Calculated properties

Compound & Functional & Remark & Result \\
\hline
interface of In$_{0.25}$Ga$_{0.75}$As with AlAs$_{0.75}$Sb$_{0.25}$, strained to InP (001) & HSE06 + spin-orbit coupling & - & band offset CBM(AlAs$_{0.75}$Sb$_{0.25}$) − CBM(In$_{0.25}$Ga$_{0.75}$As) 0.619 eV; band offset VBM(In$_{0.25}$Ga$_{0.75}$As) − VBM(AlAs$_{0.75}$Sb$_{0.25}$) 0.272 eV; calculated energy gap of In$_{0.25}$Ga$_{0.75}$As 0.609 eV; calculated energy gap of AlAs$_{0.75}$Sb$_{0.25}$ 1.500 eV \\
CdS0.0625Te0.9375/Hg0.375Cd0.625Te on CdTe(110) & HSE06 + spin-orbit coupling & - & band offset CBM(Hg$_{0.375}$Cd$_{0.625}$Te) − CBM(CdS$_{0.0625}$Te$_{0.9375}$) -0.339 eV; band offset VBM(CdS$_{0.0625}$Te$_{0.9375}$) − VBM(Hg$_{0.375}$Cd$_{0.625}$Te) -0.210 eV; calculated energy gap of CdS$_{0.0625}$Te$_{0.9375}$ 1.151 eV; calculated energy gap of Hg$_{0.375}$Cd$_{0.625}$Te 0.603 eV \\
interface of GaAs$_{0.3125}$P$_{0.5625}$Sb$_{0.125}$ with ZnSe, strained to Ge (110) & HSE06 + spin-orbit coupling & this method failed a lab check: barrier for electrons & band offset CBM(ZnSe) − CBM(GaAs$_{0.3125}$P$_{0.5625}$Sb$_{0.125}$) -0.155 eV \\
interface of InAs$_{0.25}$P$_{0.75}$ with In$_{0.1875}$Al$_{0.6875}$Ga$_{0.125}$As, strained to InP (001) & HSE06 + spin-orbit coupling & - & band offset CBM(In$_{0.1875}$Al$_{0.6875}$Ga$_{0.125}$As) − CBM(InAs$_{0.25}$P$_{0.75}$) 0.624 eV; band offset VBM(InAs$_{0.25}$P$_{0.75}$) − VBM(In$_{0.1875}$Al$_{0.6875}$Ga$_{0.125}$As) -0.014 eV; calculated energy gap of InAs$_{0.25}$P$_{0.75}$ 1.094 eV; calculated energy gap of In$_{0.1875}$Al$_{0.6875}$Ga$_{0.125}$As 1.703 eV \\
interface of Ba$_{0.5}$Sr$_{0.5}$HfO$_3$ with Ca$_{0.5}$Pb$_{0.5}$SnO$_3$, strained to PrScO$_3$ (001) & a dielectric-dependent hybrid + spin-orbit coupling & this method failed a lab check: barrier for electrons & band offset CBM(Ca$_{0.5}$Pb$_{0.5}$SnO$_3$) − CBM(Ba$_{0.5}$Sr$_{0.5}$HfO$_3$) -1.569 eV \\
interface of InAs with In$_{0.75}$Ga$_{0.25}$P, strained to InP (001) & HSE06 + spin-orbit coupling & - & band offset CBM(In$_{0.75}$Ga$_{0.25}$P) − CBM(InAs) 0.519 eV; band offset VBM(InAs) − VBM(In$_{0.75}$Ga$_{0.25}$P) 0.500 eV; calculated energy gap of InAs 0.319 eV; calculated energy gap of In$_{0.75}$Ga$_{0.25}$P 1.337 eV \\
interface of Hg$_{0.3125}$Cd$_{0.0625}$Mg$_{0.625}$S with CdSe, strained to InP (001) & HSE06 + spin-orbit coupling & - & band offset CBM(CdSe) − CBM(Hg$_{0.3125}$Cd$_{0.0625}$Mg$_{0.625}$S) -0.402 eV; band offset VBM(Hg$_{0.3125}$Cd$_{0.0625}$Mg$_{0.625}$S) − VBM(CdSe) -0.723 eV; calculated energy gap of Hg$_{0.3125}$Cd$_{0.0625}$Mg$_{0.625}$S 2.430 eV; calculated energy gap of CdSe 1.304 eV \\
interface of Si$_{0.8125}$Ge$_{0.09375}$Sn$_{0.09375}$ with Ge, strained to Ge (001) & HSE06 + spin-orbit coupling & - & band offset CBM(Ge) − CBM(Si$_{0.8125}$Ge$_{0.09375}$Sn$_{0.09375}$) 0.495 eV; band offset VBM(Si$_{0.8125}$Ge$_{0.09375}$Sn$_{0.09375}$) − VBM(Ge) -0.377 eV; calculated energy gap of Si$_{0.8125}$Ge$_{0.09375}$Sn$_{0.09375}$ 0.598 eV; calculated energy gap of Ge 0.716 eV \\